InP: InP with 2 C and 2 O added, and 1 In and 1 P removed, in charge state −2, structure 0179c5 / PBEsol / energy from the start: -3.30 eV